## Ni9SnGe2 [P4/mmm]
HSE06 hybrid DFT results
calculated bandgap energy: 0.00 eV

## rhombohedral HgGeI2 [R3m]
HSE06 hybrid DFT results
calculated bandgap energy: 2.32 eV

## monoclinic Ba3PdAs [P2_1/c]
r2SCAN+rVV10 results
density of states at the Fermi level: 0.39 per eV per atom

## monoclinic Na2Zn3(SeO3)4·2H2O [C2/c]
r2SCAN+rVV10 shifted to the HSE06 gap results
direct absorption onset at α = 1 μm⁻¹: 5.71 eV
calculated E_onset − E_g: 0.19 eV
direct absorption onset at α = 10 μm⁻¹: 5.87 eV
direct absorption coefficient at 589 nm: 0.00 per μm
η_max of an ideal 0.5 μm thick solar cell (direct transitions only): 0.0 %

## tetragonal Ta2Nb2Tc [I4/mmm]
r2SCAN meta-GGA results
per-atom electron population of the occupied Ta(5d) states: 3.9
occupied Ta 5d band centre relative to E_F: -2.19 eV
per-atom electron population of the occupied Nb(4d) states: 4.3
occupied Nb 4d band centre relative to E_F: -1.71 eV
per-atom electron population of the occupied Tc(4d) states: 6.2
occupied Tc 4d band centre relative to E_F: -2.45 eV

## hexagonal La5Pb3C [P6_3/mcm]
r2SCAN meta-GGA results
calculated density: 7.86 g/cm^3

## tetragonal LaYAgZn [P4mm]
r2SCAN meta-GGA results
distance between the nearest yttrium and zinc atoms: 3.07 Å
distance between the nearest yttrium and silver atoms: 3.09 Å
distance between the nearest lanthanum and zinc atoms: 3.26 Å

## tetragonal YSc2Pt9 [P4/mmm]
r2SCAN meta-GGA results
absorption cross section per unit volume of a small sphere in water from 400 to 700 nm: 7.4 μm²/μm³
absorption cross section per unit volume of a small sphere in water from 700 to 1350 nm: 4.7 μm²/μm³